Computed values

We ran HSE06 on r2SCAN geometries on an H atom (neighbours Zn at 1.62 Å (which has 3 O), Zn at 1.70 Å (4 O); nearest O at 2.48 and 2.66 Å) at interstitial H (charge -1; as H on metal; nearest metals Zn at 1.6 Å, Zn at 1.7 Å, In at 3.2 Å, In at 3.4 Å and Zn at 3.4 Å) in amorphous InGaZnO4 of low density (5.53 g/cm³) (remark: such values missed their lab check, which had only other elements; a learned potential made the glass; usually not the lowest form at this charge) and found that its ²H NMR quadrupolar coupling parameter C_Q is 0.063 MHz and its η_Q is 0.49.